transition-state theory on rev-vdW-DF2//r2SCAN+rVV10 (no better than guessing on published processes) predicts that the initial uptake of Mo(CO)6 after the inhibitor butanal (100 Pa; a layer with a one-molecule gap in each cell wherever it stays) on bare W(110) versus amorphous Si3N4 with 4.3 NH2 and 4.3 NH per nm² (precursor at 10 Pa) (remark: this method missed its lab check on sticking probabilities; first steps on ideal surfaces, not a film's selectivity; one patch of a glass that a learned potential made; the slab has a lower form; this approach missed its lab check on selectivity; uptake on W(110) may be too high) has a log10 of the uptake rate on W(110) over that on Si3N4 (150 °C) of 13.2, a log10 of the uptake rate on W(110) over that on Si3N4 (250 °C) of 11.5 and a log10 of the uptake rate on W(110) over that on Si3N4 (350 °C) of 10.3.